Simulation summary

* ZnCd2MgSe4 (Pm), P = 2 GPa: HSE06 calculated electronic band gap 2.2 eV
* Al2Zn2Sr (Fmmm): GGA-PBEsol V/N 20 Å³/atom
* Ti2SSe3 (P-3m1): HSE06 calculated electronic band gap 0.0 eV
* VAg3 (Pm-3m), on the lattice of VPd3: r2SCAN+rVV10 net magnetic moment μ 0.9 μB per atom
* Zn4Cd2SeS5 (P1), +2% [001] uniaxial strain: Stillinger-Weber (force field) ΔE vs. the undeformed cell 2.401 meV atom⁻¹, longitudinal stress in uniaxial tension (+) or compression (−) 1.802 GPa
* Sc2NiTl (P4/mmm): MACE-MPA-0 (machine-learned potential) isotropic shear modulus μ (Hill approximation) 35.17 GPa, Hill-averaged Young's modulus 91.44 GPa, elastic tensor component C11 133.6 GPa, elastic tensor component C12 40.83 GPa, elastic tensor component C13 60.62 GPa, elastic tensor component C33 96.84 GPa
* tantalum arsenide (TaAs) (I41md), shear strain of +1.5% between the [001] and [110] directions: GGA-PBEsol ΔE vs. the undeformed cell 1.039 meV atom⁻¹, shear stress 1.295 GPa
* strontium stannate (SrSnO3) (Imma): r2SCAN+D3(BJ)-ATM static relative permittivity 17; vs expt.: SrSnO3 (Pnma): static permittivity = 12 (ceramic)
* Al3Ag (Pmmm): SCAN (remark: doubtful) Fermi velocity averaged over the Fermi surface 11.78 10⁵ m/s
* Ta2Nb (Fd-3m): LDA formation enthalpy 0.2 eV per atom
* AlCo3Mn2 (Cmmm): WC DOS within ~0.2 eV of E_F 0.455 states/eV per atom, spin polarization P close to the Fermi level 86.55 %, maximum local spin moment 2.645 μB
* Hf4O (Pm-3m): r²SCAN DOS within ~0.2 eV of E_F 0.639 states/eV per atom